DFT results

| formula | space group | method | result |
|---|---|---|---|
| Sc5In4Al | P4/mmm | r²SCAN | unscreened plasma frequency 3.54 eV; root-mean-square Fermi velocity 4.38 ×10⁵ m/s; ρλ 19.1 ×10⁻¹⁶ Ω m²; ωp,min 2.98 eV; largest intraband plasma frequency 3.79 eV; ρ × λ (best axis) 16.6 ×10⁻¹⁶ Ω m² |
| Y2Bi2O7 | Cm | r²SCAN | average Bader volume per Y atom 12.8 Å3; average Bader volume per Bi atom 17.1 Å3; average Bader volume per O atom 14.1 Å3 |
| GdBi2O4Cl | P4/mmm | r²SCAN | bulk modulus B0 76 GPa |
| Ag3Au2Ga | Pmm2 | r²SCAN | L* 86; redness (a*) 5; CIE 1976 b* coordinate 3; C*ab 6 |
| PtZn2 | Cmcm | r²SCAN | bulk resistivity times mean free path along the axis where the product is largest 16.0 ×10⁻¹⁶ Ω m² |
| Ga2GeTe4 | I-4 | r2SCAN+rVV10 | effective mass of electrons 0.43 m0 |
| Ca2Pd3Ga4Si | P-4m2 | r²SCAN | 400–700 nm absorption cross section per volume of a sphere in water in the small-particle limit 25 μm²/μm³; 700–1350 nm absorption cross section per volume of a sphere in water in the small-particle limit 4.4 μm²/μm³ |
| Li2AgBiCl6 | R3 | r²SCAN | energy separation between the two highest valence bands 0.12 eV |
| Rh2Ir | Immm | r²SCAN | DOS at the Fermi level (SOC included) 1.03 per eV per atom; atomization energy per atom with SOC 5.67 eV atom⁻¹ |
| TiS3 (titanium trisulfide) | Cmcm | r2SCAN+rVV10 | effective mass of electrons 0.89 m0 |
| Ta2Al3 | Fdd2 | r²SCAN | imaginary part of the interband dielectric function at 0.5 eV 61; imaginary part of the interband dielectric function at 0.75 eV 40; imaginary part of the interband dielectric function at 1 eV 29; imaginary part of the interband dielectric function at 1.25 eV 23; imaginary part of the interband dielectric function at 1.5 eV 20; imaginary part of the interband dielectric function at 2 eV 18 |
| LaAu8Zn4 | I4/mmm | r²SCAN | average Bader volume per La atom 20.1 Å3; average Bader volume per Au atom 20.5 Å3; average Bader volume per Zn atom 11.7 Å3 |
| C9H10F6O5 | P2_1 | r2SCAN+rVV10 shifted to the HSE06 gap | absorption threshold for vertical transitions at α = 1 μm⁻¹ 6.68 eV; calculated absorption onset relative to the band gap 0.08 eV; absorption threshold for vertical transitions at α = 10 μm⁻¹ 8.29 eV; direct absorption coefficient at 589 nm 0.00 per μm; theoretical maximum power conversion efficiency of a 0.5 μm thick solar cell from direct absorption 0.0 % |
| YPoBr | Pmmn | r2SCAN+rVV10 | Y-site Vzz 3.10 ×10²¹ V/m²; EFG asymmetry parameter η at the Y site 0.44; Po-site Vzz 8.28 ×10²¹ V/m²; EFG asymmetry parameter η at the Po site 0.46; Br-site Vzz -10.3 ×10²¹ V/m²; EFG asymmetry parameter η at the Br site 0.43 |
| Rb2RuCl6 | Fm-3m | HSE | calculated energy gap 1.69 eV |
| Mn3Fe2Sb(PO4)6 | P1 | r2SCAN+U | modulus of elasticity in shear 41.4 GPa; elastic modulus 112 GPa; ν 0.35; crystallographic density Dx 3.62 g/cm3; bulk modulus (K) 116 GPa; universal anisotropy factor AU 1.3 |